Calculated properties

DFT (r2SCAN) predicts that orthorhombic Au2 Bi1 In1 (Pmmn) has a formation energy of -0.15 eV atom⁻¹.
DFT (r2SCAN) gives tetragonal Au5 Sc1 Zn4 (P4/mmm) a formation energy of -0.37 eV atom⁻¹.
r2SCAN+rVV10 predicts that Cs2KSbCl6 (P21/c) has a formation energy of -1.88 eV atom⁻¹.
r2SCAN+rVV10 predicts that triclinic C11H12N2O3S (P-1) has a formation energy of -0.28 eV atom⁻¹.
DFT (r2SCAN) predicts that SrAgScF6 (P-31c) has a formation energy of -3.52 eV atom⁻¹.
DFT (r2SCAN) predicts that MnPd5Au6 (Cmmm) has a formation energy of -0.20 eV atom⁻¹.
DFT (r2SCAN) gives hexagonal La3 Pd2 Pt1 Sn3 (P-62m) a formation energy of -1.03 eV atom⁻¹.
DFT (r2SCAN) gives trigonal Al3 Ni4 Ti2 (P-3m1) a formation energy of -0.54 eV atom⁻¹.